Computed values

AlN₈Ti₇ [Fm3̄m] by r2SCAN meta-GGA -> G 194 GPa, modulus of elasticity in tension 476 GPa
GeSeTh [I4/mmm] by r2SCAN, for its lowest face -> surface formation energy per unit area 0.41 J/m2, Φ 4.43 eV
Zn2Al3CrO8 [R-3m] by HSE06 hybrid DFT -> formation enthalpy -2.62 eV/atom
Cr₅O₁₄Sr₅ [R3̄m] by r2SCAN meta-GGA -> bulk modulus 131 GPa
orthorhombic dysprosium orthoferrite by r2SCAN meta-GGA (remark: 4f moments left out) -> net magnetic moment μ 0.00 μB/atom
Al₇Mg₂ (21̄1̄1) surface [P3̄1m] by DFT (PBEsol) -> workfunction 3.94 eV
Al₄CuGd [Cmcm] by r2SCAN meta-GGA -> mean atomic volume 17.5 Å³ per atom
O₁₄S₄Si [P2₁/c] by r2SCAN meta-GGA -> G 2 GPa, modulus of elasticity in tension 6 GPa